When ZnHfO3 (space group R-3) is calculated with evGW@r²SCAN, the calculated Eg (direct) is 6.680 eV.
We ran PBEsol+D3 on AlB2N3 (space group Imm2) and found that its calculated Eg (direct) is 3.207 eV.